Relaxed structures from a DFT study of Ge at the Σ7 (0001) twist grain boundary in hcp Ru

They can include metastable forms and reference structures, such as a clean host or a free molecule. Learned potentials proposed many of the starting structures, and made any amorphous part.

A slab (1 Ge and 251 Ru atoms), relaxed in r2SCAN with the first 42 atoms held:
252
Lattice="12.3917 0 0 -6.1959 10.7316 0 0 0 36.44" pbc="T T F"
Ru -0.404 1.616 17.037
Ru 4.999 2.562 17.022
Ru 7.678 3.186 17.038
Ru 5.791 5.193 17.037
Ru -1.197 6.139 17.022
Ru 1.482 6.764 17.038
Ru -0.404 8.771 17.037
Ru 4.999 9.717 17.022
Ru -4.714 10.341 17.038
Ru 4.094 0.047 17.108
Ru 6.776 0.592 17.065
Ru 9.41 1.075 17.054
Ru 2.312 2.092 17.068
Ru 10.29 3.625 17.108
Ru 0.58 4.17 17.065
Ru 3.214 4.652 17.054
Ru 8.508 5.67 17.068
Ru 4.094 7.202 17.108
Ru 6.776 7.747 17.065
Ru -2.982 8.229 17.054
Ru 2.312 9.247 17.068
Ru 2.089 3.521 19.33
Ru 8.285 7.098 19.33
Ru 2.089 10.676 19.33
Ru 5.636 0.456 19.384
Ru 2.968 0.955 19.371
Ru 0.403 1.478 19.4
Ru 10.098 1.994 19.373
Ru 7.394 2.418 19.402
Ru 4.719 3.048 19.416
Ru -0.56 4.034 19.384
Ru 9.164 4.532 19.371
Ru 6.599 5.055 19.4
Ru 3.901 5.571 19.373
Ru 1.198 5.995 19.402
Ru -1.477 6.625 19.416
Ru 5.636 7.611 19.384
Ru 2.968 8.11 19.371
Ru 0.403 8.633 19.4
Ru -2.294 9.148 19.373
Ru -4.998 9.573 19.402
Ru 4.719 10.202 19.416
Ru 8.224 0.062 6.5
Ru 10.879 0.572 6.503
Ru 1.144 1.087 6.503
Ru 3.799 1.597 6.502
Ru 6.456 2.106 6.503
Ru 9.108 2.617 6.501
Ru -0.625 3.128 6.502
Ru 2.028 3.639 6.5
Ru 4.683 4.15 6.503
Ru 7.34 4.664 6.503
Ru -2.397 5.174 6.502
Ru 0.26 5.683 6.503
Ru 2.913 6.194 6.501
Ru 5.571 6.705 6.502
Ru -4.168 7.217 6.5
Ru -1.513 7.727 6.503
Ru 1.144 8.241 6.503
Ru 3.799 8.752 6.502
Ru 6.456 9.26 6.503
Ru -3.283 9.771 6.501
Ru -0.625 10.282 6.501
Ru 4.095 0.063 8.548
Ru 6.75 0.575 8.546
Ru 9.406 1.086 8.546
Ru -0.331 1.596 8.544
Ru 2.325 2.107 8.547
Ru 4.98 2.619 8.544
Ru 7.636 3.129 8.544
Ru -2.101 3.64 8.548
Ru 0.554 4.152 8.546
Ru 3.21 4.664 8.546
Ru 5.865 5.173 8.544
Ru 8.521 5.684 8.547
Ru -1.216 6.196 8.544
Ru 1.44 6.707 8.544
Ru 4.095 7.217 8.548
Ru 6.75 7.729 8.546
Ru -2.985 8.241 8.546
Ru -0.331 8.751 8.544
Ru 2.325 9.261 8.547
Ru 4.98 9.773 8.544
Ru -4.756 10.284 8.544
Ru 8.225 0.063 10.672
Ru 10.88 0.575 10.686
Ru 1.145 1.085 10.684
Ru 3.798 1.595 10.679
Ru 6.455 2.106 10.685
Ru 9.111 2.618 10.68
Ru -0.627 3.13 10.678
Ru 2.029 3.64 10.672
Ru 4.684 4.152 10.686
Ru 7.341 4.662 10.684
Ru -2.398 5.172 10.679
Ru 0.259 5.683 10.685
Ru 2.915 6.195 10.68
Ru 5.569 6.707 10.678
Ru -4.167 7.217 10.672
Ru -1.512 7.729 10.686
Ru 1.145 8.239 10.683
Ru 3.798 8.749 10.679
Ru 6.455 9.261 10.685
Ru -3.281 9.772 10.68
Ru -0.627 10.284 10.678
Ru 4.097 0.062 12.846
Ru 6.752 0.574 12.834
Ru 9.404 1.086 12.836
Ru -0.337 1.597 12.832
Ru 2.326 2.107 12.836
Ru 4.984 2.613 12.83
Ru 7.638 3.137 12.832
Ru -2.099 3.639 12.845
Ru 0.556 4.151 12.834
Ru 3.208 4.663 12.836
Ru 5.858 5.174 12.832
Ru 8.522 5.684 12.836
Ru -1.211 6.191 12.83
Ru 1.442 6.715 12.832
Ru 4.097 7.216 12.846
Ru 6.752 7.729 12.834
Ru -2.988 8.24 12.837
Ru -0.337 8.751 12.832
Ru 2.326 9.261 12.836
Ru 4.984 9.768 12.83
Ru -4.754 10.292 12.832
Ru 8.224 0.058 14.925
Ru 2.029 3.635 14.925
Ru 8.224 7.212 14.925
Ru 10.87 0.561 14.966
Ru 1.134 1.103 14.961
Ru 3.792 1.587 14.96
Ru 6.476 2.105 14.961
Ru 9.116 2.617 14.968
Ru -0.622 3.141 14.962
Ru 4.674 4.138 14.966
Ru 7.33 4.68 14.961
Ru -2.403 5.165 14.961
Ru 0.28 5.683 14.961
Ru 2.92 6.194 14.969
Ru 5.574 6.718 14.962
Ru -1.521 7.716 14.966
Ru 1.134 8.258 14.961
Ru 3.792 8.742 14.961
Ru 6.476 9.26 14.961
Ru -3.276 9.771 14.969
Ru -0.622 10.295 14.961
Ru 1.523 0.431 21.478
Ru 11.258 0.978 21.476
Ru 8.605 1.469 21.478
Ru 5.921 1.979 21.471
Ru 3.271 2.492 21.481
Ru 0.63 3.008 21.467
Ru 10.357 3.516 21.512
Ru 7.72 4.008 21.48
Ru 5.062 4.554 21.477
Ru 2.411 5.045 21.475
Ru -0.273 5.557 21.484
Ru -2.925 6.067 21.475
Ru 6.825 6.586 21.47
Ru 4.163 7.093 21.512
Ru 1.523 7.587 21.476
Ru -1.133 8.134 21.474
Ru -3.787 8.622 21.475
Ru 5.921 9.133 21.473
Ru 3.271 9.645 21.479
Ru 0.629 10.162 21.473
Ru -2.032 10.67 21.513
Ru 5.643 0.446 23.604
Ru 2.99 0.959 23.604
Ru 0.342 1.467 23.605
Ru 10.069 1.982 23.604
Ru 7.411 2.486 23.608
Ru 4.757 3.009 23.61
Ru 2.102 3.517 23.601
Ru -0.553 4.022 23.599
Ru 9.184 4.537 23.611
Ru 6.536 5.046 23.608
Ru 3.876 5.559 23.603
Ru 1.216 6.063 23.603
Ru -1.439 6.587 23.604
Ru -4.094 7.093 23.591
Ru 5.643 7.6 23.603
Ru 2.99 8.117 23.601
Ru 0.339 8.623 23.616
Ru -2.322 9.139 23.604
Ru -4.98 9.64 23.608
Ru 4.756 10.164 23.609
Ru 2.103 10.671 23.594
Ru 1.514 7.606 25.746
Ru -1.145 8.118 25.747
Ru 1.511 0.451 25.756
Ru 11.248 0.962 25.758
Ru 8.594 1.471 25.762
Ru 5.939 1.981 25.754
Ru 3.277 2.497 25.765
Ru 0.629 3.002 25.751
Ru 10.359 3.512 25.757
Ru 7.713 4.029 25.761
Ru 5.05 4.537 25.755
Ru 2.402 5.045 25.753
Ru -0.258 5.56 25.762
Ru -2.918 6.071 25.752
Ru 6.824 6.583 25.759
Ru 4.165 7.092 25.771
Ru -3.797 8.623 25.765
Ru 5.938 9.136 25.756
Ru 3.281 9.647 25.761
Ru 0.626 10.155 25.765
Ru -2.028 10.668 25.768
Ru 5.648 0.449 27.894
Ru 2.991 0.96 27.892
Ru 0.335 1.472 27.898
Ru 10.069 1.982 27.897
Ru 7.412 2.496 27.894
Ru 4.756 3.001 27.896
Ru 2.1 3.516 27.894
Ru -0.552 4.03 27.852
Ru 9.186 4.539 27.895
Ru 6.526 5.046 27.893
Ru 3.874 5.558 27.897
Ru 1.213 6.069 27.854
Ru -1.433 6.58 27.856
Ru -4.093 7.09 27.894
Ru 5.649 7.603 27.892
Ru 2.985 8.117 27.896
Ru 0.333 8.623 27.898
Ru -2.322 9.136 27.897
Ru -4.98 9.652 27.894
Ru 4.756 10.154 27.895
Ru 2.102 10.673 27.891
Ru 1.5 0.48 29.937
Ru 11.262 0.963 29.934
Ru 8.603 1.512 29.938
Ru 5.936 1.982 29.933
Ru 3.275 2.509 29.946
Ru 7.728 4.027 29.944
Ru 5.018 4.529 29.937
Ru -2.956 6.083 29.95
Ru 6.857 6.579 29.939
Ru 4.161 7.105 29.937
Ru 1.546 7.629 29.948
Ru -3.805 8.616 29.935
Ru 5.937 9.135 29.939
Ru 3.263 9.618 29.939
Ru 0.617 10.142 29.945
Ru -2.002 10.644 29.94
Ru 0.635 2.96 29.95
Ru 10.335 3.479 29.953
Ru 2.446 5.046 29.95
Ru -1.162 8.158 29.95
Ge -0.258 5.557 30.075

A slab (1 Ge and 252 Ru atoms), relaxed in r2SCAN with the first 42 atoms held:
253
Lattice="12.3917 0 0 -6.1959 10.7316 0 0 0 36.44" pbc="T T F"
Ru -0.404 1.616 17.037
Ru 4.999 2.562 17.022
Ru 7.678 3.186 17.038
Ru 5.791 5.193 17.037
Ru -1.197 6.139 17.022
Ru 1.482 6.764 17.038
Ru -0.404 8.771 17.037
Ru 4.999 9.717 17.022
Ru -4.714 10.341 17.038
Ru 4.094 0.047 17.108
Ru 6.776 0.592 17.065
Ru 9.41 1.075 17.054
Ru 2.312 2.092 17.068
Ru 10.29 3.625 17.108
Ru 0.58 4.17 17.065
Ru 3.214 4.652 17.054
Ru 8.508 5.67 17.068
Ru 4.094 7.202 17.108
Ru 6.776 7.747 17.065
Ru -2.982 8.229 17.054
Ru 2.312 9.247 17.068
Ru 2.089 3.521 19.33
Ru 8.285 7.098 19.33
Ru 2.089 10.676 19.33
Ru 5.636 0.456 19.384
Ru 2.968 0.955 19.371
Ru 0.403 1.478 19.4
Ru 10.098 1.994 19.373
Ru 7.394 2.418 19.402
Ru 4.719 3.048 19.416
Ru -0.56 4.034 19.384
Ru 9.164 4.532 19.371
Ru 6.599 5.055 19.4
Ru 3.901 5.571 19.373
Ru 1.198 5.995 19.402
Ru -1.477 6.625 19.416
Ru 5.636 7.611 19.384
Ru 2.968 8.11 19.371
Ru 0.403 8.633 19.4
Ru -2.294 9.148 19.373
Ru -4.998 9.573 19.402
Ru 4.719 10.202 19.416
Ru 8.224 0.062 6.5
Ru 10.878 0.572 6.503
Ru 1.143 1.086 6.503
Ru 3.798 1.597 6.502
Ru 6.456 2.105 6.503
Ru 9.108 2.616 6.502
Ru -0.625 3.127 6.502
Ru 2.028 3.639 6.5
Ru 4.683 4.149 6.503
Ru 7.339 4.663 6.503
Ru -2.397 5.174 6.502
Ru 0.26 5.682 6.503
Ru 2.912 6.194 6.502
Ru 5.571 6.705 6.502
Ru 8.224 7.216 6.5
Ru -1.513 7.726 6.503
Ru 1.143 8.241 6.503
Ru 3.799 8.751 6.502
Ru 6.456 9.26 6.503
Ru -3.283 9.771 6.502
Ru -0.625 10.282 6.502
Ru 4.095 0.062 8.548
Ru 6.749 0.574 8.546
Ru 9.406 1.086 8.546
Ru -0.331 1.596 8.545
Ru 2.325 2.107 8.547
Ru 4.98 2.618 8.544
Ru 7.636 3.129 8.545
Ru -2.101 3.64 8.548
Ru 0.554 4.151 8.547
Ru 3.21 4.663 8.546
Ru 5.865 5.173 8.545
Ru 8.521 5.684 8.547
Ru -1.216 6.195 8.544
Ru 1.44 6.706 8.545
Ru 4.095 7.217 8.548
Ru 6.75 7.728 8.547
Ru -2.986 8.24 8.546
Ru -0.331 8.75 8.545
Ru 2.325 9.261 8.547
Ru 4.98 9.773 8.544
Ru -4.756 10.284 8.545
Ru 8.225 0.063 10.672
Ru 10.88 0.575 10.686
Ru 1.145 1.084 10.684
Ru 3.798 1.595 10.679
Ru 6.454 2.106 10.685
Ru 9.111 2.617 10.68
Ru -0.627 3.13 10.679
Ru 2.029 3.64 10.673
Ru 4.684 4.152 10.686
Ru 7.341 4.661 10.684
Ru -2.398 5.172 10.679
Ru 0.259 5.683 10.685
Ru 2.915 6.195 10.68
Ru 5.569 6.707 10.679
Ru -4.167 7.217 10.672
Ru -1.512 7.729 10.686
Ru 1.145 8.239 10.684
Ru 3.798 8.749 10.679
Ru 6.455 9.26 10.685
Ru -3.281 9.772 10.68
Ru -0.627 10.284 10.679
Ru 4.096 0.062 12.846
Ru 6.752 0.574 12.834
Ru 9.403 1.086 12.837
Ru -0.338 1.597 12.832
Ru 2.326 2.107 12.836
Ru 4.984 2.613 12.83
Ru 7.638 3.137 12.832
Ru -2.099 3.639 12.846
Ru 0.556 4.151 12.834
Ru 3.207 4.663 12.837
Ru 5.858 5.174 12.832
Ru 8.522 5.684 12.836
Ru -1.212 6.19 12.83
Ru 1.442 6.714 12.832
Ru 4.097 7.216 12.846
Ru 6.752 7.728 12.834
Ru -2.988 8.24 12.837
Ru -0.337 8.751 12.832
Ru 2.326 9.261 12.836
Ru 4.984 9.768 12.83
Ru -4.754 10.292 12.832
Ru 8.224 0.058 14.925
Ru 2.028 3.635 14.925
Ru 8.224 7.212 14.925
Ru 10.87 0.561 14.966
Ru 1.134 1.103 14.961
Ru 3.792 1.587 14.961
Ru 6.476 2.106 14.961
Ru 9.116 2.617 14.969
Ru -0.623 3.141 14.962
Ru 4.674 4.138 14.966
Ru 7.33 4.68 14.961
Ru -2.404 5.164 14.961
Ru 0.28 5.683 14.961
Ru 2.92 6.194 14.969
Ru 5.574 6.718 14.962
Ru -1.521 7.715 14.966
Ru 1.134 8.258 14.961
Ru 3.793 8.742 14.961
Ru 6.476 9.26 14.961
Ru -3.276 9.771 14.969
Ru -0.622 10.295 14.961
Ru 1.523 0.431 21.482
Ru 11.257 0.977 21.481
Ru 8.606 1.468 21.477
Ru 5.92 1.979 21.471
Ru 3.272 2.491 21.477
Ru 0.629 3.009 21.473
Ru 10.359 3.516 21.513
Ru 7.72 4.008 21.477
Ru 5.062 4.555 21.476
Ru 2.409 5.045 21.477
Ru -0.274 5.556 21.473
Ru -2.924 6.067 21.477
Ru 6.825 6.587 21.469
Ru 4.163 7.094 21.512
Ru 1.522 7.585 21.477
Ru -1.134 8.133 21.476
Ru -3.787 8.623 21.477
Ru 5.922 9.133 21.471
Ru 3.272 9.646 21.479
Ru 0.629 10.163 21.469
Ru -2.034 10.67 21.514
Ru 5.643 0.445 23.601
Ru 2.988 0.962 23.606
Ru 0.341 1.468 23.606
Ru 10.069 1.983 23.608
Ru 7.41 2.485 23.605
Ru 4.756 3.009 23.607
Ru 2.102 3.516 23.595
Ru -0.554 4.023 23.605
Ru 9.184 4.538 23.602
Ru 6.537 5.045 23.605
Ru 3.874 5.561 23.603
Ru 1.215 6.063 23.605
Ru -1.44 6.588 23.607
Ru -4.093 7.093 23.591
Ru 5.643 7.6 23.601
Ru 2.987 8.115 23.601
Ru 0.341 8.622 23.606
Ru -2.322 9.137 23.603
Ru -4.981 9.641 23.61
Ru 4.757 10.163 23.612
Ru 2.103 10.671 23.591
Ru 5.938 1.981 25.75
Ru 5.939 9.137 25.746
Ru 1.509 0.453 25.763
Ru 11.252 0.961 25.761
Ru 8.593 1.471 25.76
Ru 3.28 2.493 25.753
Ru 0.627 3.001 25.766
Ru -2.027 3.514 25.759
Ru 7.708 4.028 25.753
Ru 5.053 4.537 25.752
Ru 2.398 5.047 25.76
Ru -0.258 5.558 25.753
Ru -2.915 6.07 25.757
Ru 6.823 6.582 25.757
Ru 4.168 7.092 25.764
Ru 1.512 7.606 25.756
Ru -1.143 8.114 25.755
Ru -3.799 8.624 25.761
Ru 3.282 9.647 25.761
Ru 0.626 10.159 25.759
Ru -2.028 10.671 25.767
Ru 5.648 0.449 27.891
Ru 2.993 0.964 27.887
Ru 0.333 1.471 27.903
Ru 10.068 1.985 27.888
Ru 7.409 2.492 27.891
Ru 4.763 3.007 27.897
Ru 2.108 3.514 27.885
Ru -0.556 4.028 27.889
Ru 9.179 4.539 27.895
Ru 6.528 5.048 27.892
Ru 3.874 5.562 27.89
Ru 1.218 6.068 27.888
Ru -1.438 6.582 27.892
Ru -4.089 7.089 27.888
Ru 5.646 7.598 27.897
Ru 2.987 8.113 27.89
Ru 0.333 8.625 27.895
Ru -2.325 9.136 27.886
Ru -4.981 9.644 27.89
Ru 4.76 10.153 27.89
Ru 2.104 10.671 27.884
Ru 8.596 1.473 29.939
Ru 5.927 1.98 29.936
Ru 3.313 2.503 29.934
Ru 10.34 3.536 29.936
Ru 7.706 4.018 29.936
Ru 5.049 4.546 29.936
Ru 2.396 5.048 29.939
Ru -0.255 5.564 29.938
Ru -2.905 6.061 29.938
Ru 6.831 6.581 29.938
Ru 4.172 7.102 29.939
Ru 1.506 7.596 29.934
Ru -1.145 8.126 29.933
Ru -3.8 8.63 29.939
Ru 5.931 9.106 29.934
Ru 3.277 9.648 29.938
Ru 0.636 10.156 29.936
Ru -2.026 10.664 29.94
Ru 1.595 0.381 29.975
Ru 11.147 0.925 29.975
Ru 0.65 3.109 29.975
Ge 0.329 1.471 31.765

A slab (1 Ge and 252 Ru atoms), relaxed in r2SCAN with the first 42 atoms held:
253
Lattice="12.3917 0 0 -6.1959 10.7316 0 0 0 36.44" pbc="T T F"
Ru -0.404 1.616 17.037
Ru 4.999 2.562 17.022
Ru 7.678 3.186 17.038
Ru 5.791 5.193 17.037
Ru -1.197 6.139 17.022
Ru 1.482 6.764 17.038
Ru -0.404 8.771 17.037
Ru 4.999 9.717 17.022
Ru -4.714 10.341 17.038
Ru 4.094 0.047 17.108
Ru 6.776 0.592 17.065
Ru 9.41 1.075 17.054
Ru 2.312 2.092 17.068
Ru 10.29 3.625 17.108
Ru 0.58 4.17 17.065
Ru 3.214 4.652 17.054
Ru 8.508 5.67 17.068
Ru 4.094 7.202 17.108
Ru 6.776 7.747 17.065
Ru -2.982 8.229 17.054
Ru 2.312 9.247 17.068
Ru 2.089 3.521 19.33
Ru 8.285 7.098 19.33
Ru 2.089 10.676 19.33
Ru 5.636 0.456 19.384
Ru 2.968 0.955 19.371
Ru 0.403 1.478 19.4
Ru 10.098 1.994 19.373
Ru 7.394 2.418 19.402
Ru 4.719 3.048 19.416
Ru -0.56 4.034 19.384
Ru 9.164 4.532 19.371
Ru 6.599 5.055 19.4
Ru 3.901 5.571 19.373
Ru 1.198 5.995 19.402
Ru -1.477 6.625 19.416
Ru 5.636 7.611 19.384
Ru 2.968 8.11 19.371
Ru 0.403 8.633 19.4
Ru -2.294 9.148 19.373
Ru -4.998 9.573 19.402
Ru 4.719 10.202 19.416
Ru 8.231 0.049 6.5
Ru 10.885 0.559 6.503
Ru 1.15 1.073 6.503
Ru 3.805 1.584 6.502
Ru 6.462 2.092 6.503
Ru 9.115 2.603 6.502
Ru -0.618 3.115 6.502
Ru 2.035 3.626 6.5
Ru 4.689 4.136 6.503
Ru 7.346 4.65 6.503
Ru -2.391 5.161 6.502
Ru 0.266 5.669 6.504
Ru 2.919 6.181 6.502
Ru 5.578 6.692 6.502
Ru 8.231 7.203 6.5
Ru -1.507 7.713 6.503
Ru 1.15 8.228 6.503
Ru 3.805 8.738 6.502
Ru 6.462 9.247 6.503
Ru -3.277 9.758 6.502
Ru -0.618 10.269 6.502
Ru 4.101 0.051 8.548
Ru 6.755 0.562 8.547
Ru 9.412 1.074 8.546
Ru -0.325 1.584 8.545
Ru 2.331 2.095 8.547
Ru 4.986 2.606 8.544
Ru 7.642 3.117 8.545
Ru -2.095 3.628 8.548
Ru 0.56 4.139 8.547
Ru 3.216 4.651 8.546
Ru 5.871 5.161 8.545
Ru 8.527 5.672 8.547
Ru -1.21 6.184 8.544
Ru 1.446 6.694 8.545
Ru 4.101 7.205 8.548
Ru 6.755 7.717 8.547
Ru -2.98 8.229 8.546
Ru -0.325 8.738 8.545
Ru 2.331 9.249 8.547
Ru 4.986 9.761 8.544
Ru -4.75 10.272 8.545
Ru 8.23 0.053 10.673
Ru 10.885 0.565 10.686
Ru 1.15 1.074 10.684
Ru 3.803 1.585 10.679
Ru 6.459 2.096 10.685
Ru 9.116 2.607 10.68
Ru -0.622 3.12 10.679
Ru 2.034 3.63 10.673
Ru 4.689 4.142 10.686
Ru 7.346 4.652 10.684
Ru -2.393 5.162 10.679
Ru 0.264 5.673 10.685
Ru 2.92 6.185 10.68
Ru 5.574 6.697 10.679
Ru -4.162 7.207 10.673
Ru -1.507 7.719 10.686
Ru 1.15 8.229 10.684
Ru 3.803 8.739 10.679
Ru 6.459 9.25 10.685
Ru -3.276 9.762 10.68
Ru -0.622 10.274 10.679
Ru 4.1 0.055 12.846
Ru 6.755 0.567 12.835
Ru 9.407 1.079 12.837
Ru -0.334 1.59 12.832
Ru 2.33 2.1 12.836
Ru 4.987 2.607 12.83
Ru 7.641 3.131 12.832
Ru -2.096 3.632 12.846
Ru 0.56 4.145 12.834
Ru 3.211 4.656 12.837
Ru 5.862 5.167 12.832
Ru 8.525 5.677 12.836
Ru -1.208 6.184 12.83
Ru 1.445 6.708 12.832
Ru 4.1 7.21 12.846
Ru 6.755 7.722 12.835
Ru -2.985 8.233 12.837
Ru -0.334 8.745 12.832
Ru 2.33 9.254 12.836
Ru 4.988 9.761 12.831
Ru -4.751 10.285 12.832
Ru 8.226 0.055 14.925
Ru 2.03 3.632 14.925
Ru 8.226 7.209 14.925
Ru 10.872 0.558 14.966
Ru 1.136 1.1 14.961
Ru 3.794 1.584 14.961
Ru 6.477 2.102 14.961
Ru 9.117 2.614 14.969
Ru -0.621 3.137 14.961
Ru 4.676 4.135 14.966
Ru 7.332 4.677 14.961
Ru -2.402 5.161 14.961
Ru 0.281 5.679 14.961
Ru 2.921 6.191 14.969
Ru 5.575 6.715 14.962
Ru -1.52 7.712 14.966
Ru 1.136 8.254 14.961
Ru 3.794 8.738 14.961
Ru 6.477 9.257 14.961
Ru -3.275 9.768 14.969
Ru -0.621 10.292 14.962
Ru 1.522 0.435 21.479
Ru 11.257 0.98 21.476
Ru 8.604 1.47 21.478
Ru 5.92 1.981 21.471
Ru 3.27 2.493 21.479
Ru 0.629 3.011 21.471
Ru 10.358 3.518 21.513
Ru 7.718 4.01 21.477
Ru 5.061 4.558 21.476
Ru 2.408 5.048 21.476
Ru -0.275 5.558 21.471
Ru -2.925 6.071 21.477
Ru 6.824 6.588 21.469
Ru 4.162 7.096 21.514
Ru 1.522 7.588 21.478
Ru -1.134 8.135 21.477
Ru -3.788 8.625 21.476
Ru 5.92 9.136 21.471
Ru 3.27 9.648 21.478
Ru 0.628 10.165 21.47
Ru -2.034 10.673 21.512
Ru 5.641 0.451 23.602
Ru 2.985 0.967 23.605
Ru 0.341 1.473 23.609
Ru 10.068 1.988 23.604
Ru 7.409 2.49 23.605
Ru 4.752 3.013 23.606
Ru 2.1 3.519 23.595
Ru -0.554 4.027 23.6
Ru 9.183 4.542 23.601
Ru 6.534 5.05 23.606
Ru 3.873 5.565 23.605
Ru 1.212 6.068 23.607
Ru -1.441 6.591 23.607
Ru -4.095 7.099 23.591
Ru 5.641 7.606 23.601
Ru 2.987 8.119 23.602
Ru 0.339 8.628 23.606
Ru -2.324 9.141 23.604
Ru -4.983 9.647 23.604
Ru 4.755 10.167 23.609
Ru 2.101 10.675 23.592
Ru 1.509 0.457 25.767
Ru 11.244 0.967 25.751
Ru 8.591 1.477 25.76
Ru 5.935 1.987 25.752
Ru 3.278 2.5 25.771
Ru 0.626 3.012 25.77
Ru -2.031 3.521 25.765
Ru 7.706 4.035 25.754
Ru 5.048 4.545 25.753
Ru 2.395 5.055 25.758
Ru -0.258 5.565 25.753
Ru -2.918 6.077 25.759
Ru 6.821 6.589 25.758
Ru 4.164 7.099 25.767
Ru 1.509 7.61 25.755
Ru -1.147 8.123 25.754
Ru -3.8 8.632 25.759
Ru 5.936 9.144 25.753
Ru 3.28 9.655 25.76
Ru 0.624 10.167 25.759
Ru -2.03 10.676 25.764
Ru 5.645 0.457 27.894
Ru 2.986 0.969 27.886
Ru 0.329 1.479 27.889
Ru 10.062 1.991 27.892
Ru 7.413 2.501 27.893
Ru 4.762 3.015 27.875
Ru 2.1 3.524 27.887
Ru -0.559 4.038 27.874
Ru 9.178 4.548 27.891
Ru 6.528 5.058 27.894
Ru 3.873 5.568 27.893
Ru 1.213 6.081 27.895
Ru -1.441 6.591 27.894
Ru -4.096 7.098 27.89
Ru 5.64 7.61 27.893
Ru 2.984 8.126 27.889
Ru 0.332 8.633 27.891
Ru -2.325 9.14 27.893
Ru -4.982 9.65 27.877
Ru 4.755 10.163 27.896
Ru 2.098 10.676 27.888
Ru 11.226 0.965 29.937
Ru 8.591 1.482 29.938
Ru 5.934 1.988 29.931
Ru 10.356 3.523 29.934
Ru 7.707 4.035 29.936
Ru 5.051 4.553 29.931
Ru 2.398 5.079 29.94
Ru -0.26 5.572 29.933
Ru -2.916 6.08 29.937
Ru 6.819 6.589 29.938
Ru 4.162 7.103 29.94
Ru 1.511 7.609 29.937
Ru -1.145 8.127 29.937
Ru -3.797 8.635 29.933
Ru 5.929 9.147 29.933
Ru 3.283 9.659 29.938
Ru 0.62 10.169 29.938
Ru -2.017 10.667 29.939
Ru 1.507 0.45 29.976
Ru 3.293 2.502 29.976
Ru 0.615 3.022 29.976
Ge 1.804 2.008 31.906
